DFT results

| compound | symmetry | case | theory | remark | result |
|---|---|---|---|---|---|
| rhombohedral CoPd3Ni3 | R3m | - | SevenNet-0 (machine-learned potential) | - | minimum optical phonon frequency ω_min at the Γ point (imaginary modes negative) 39.35 cm^-1 |
| orthorhombic Cu2InSn | Amm2 | - | PBEsol | - | minimum optical phonon frequency ω_min at the Γ point (imaginary modes negative) 84.54 cm^-1 |
| rhombohedral Ag3NbSeTe3 | R3m | - | PBEsol | - | minimum optical phonon frequency ω_min at the Γ point (imaginary modes negative) 38.82 cm^-1; average high-frequency dielectric constant 7.586; directionally averaged long-wavelength refractive index 2.754 |
| orthorhombic Ba2InP2 | Cmc21 | - | PET-OMat-S (machine-learned potential) | - | minimum optical phonon frequency ω_min at the Γ point (imaginary modes negative) 51.02 cm^-1 |
| orthorhombic ordered LaAgAl0.5In0.5Ga2 | Pmm2 | - | MACE-MPA-0 (machine-learned potential) | - | minimum optical phonon frequency ω_min at the Γ point (imaginary modes negative) 47.35 cm^-1 |
| tetragonal AuH4WNTe4 | I-4 | - | rev-vdW-DF2 | - | minimum optical phonon frequency ω_min at the Γ point (imaginary modes negative) -158.1 cm^-1 |
| tetragonal MgFe2B2 | I4/mmm | - | r2SCAN | not the ground state; doubtful | minimum optical phonon frequency ω_min at the Γ point (imaginary modes negative) 238.7 cm^-1 |
| alpha-NbO2 | I41/a | - | r2SCAN | - | minimum optical phonon frequency ω_min at the Γ point (imaginary modes negative) 72.13 cm^-1 |
| tetragonal Ir7Al | I4/mmm | - | SevenNet-l3i5 (machine-learned potential) | - | minimum optical phonon frequency ω_min at the Γ point (imaginary modes negative) 81.68 cm^-1 |
| cubic MnRu2Li | Fm-3m | - | MACE-MPA-0 (machine-learned potential) | not the ground state | minimum optical phonon frequency ω_min at the Γ point (imaginary modes negative) 142.0 cm^-1 |
| trigonal Pb3SSe2 | P-3m1 | - | LDA | - | minimum optical phonon frequency ω_min at the Γ point (imaginary modes negative) -39.21 cm^-1 |
| rhombohedral Ca2CoRh3 | R-3m | - | PET-OMat-S (machine-learned potential) | - | minimum optical phonon frequency ω_min at the Γ point (imaginary modes negative) 87.04 cm^-1 |
| α-Mg2V2O7 | - | under uniaxial strain of -1% in the [010] direction | PET-OMAD-S (machine-learned potential) | - | minimum optical phonon frequency ω_min at the Γ point (imaginary modes negative) 110.9 cm^-1 |
| YbPd2 | Fd-3m | - | PET-OMat-S (machine-learned potential) | - | minimum optical phonon frequency ω_min at the Γ point (imaginary modes negative) -33.71 cm^-1 |
| monoclinic C5H10N2O6 | P21 | under 8 GPa | rVV10 | doubtful: the cell isn't fully relaxed | minimum optical phonon frequency ω_min at the Γ point (imaginary modes negative) 79.18 cm^-1 |
| Pd5AuSn3 | P63/mcm | - | PET-OMAD-S (machine-learned potential) | - | minimum optical phonon frequency ω_min at the Γ point (imaginary modes negative) -30.38 cm^-1 |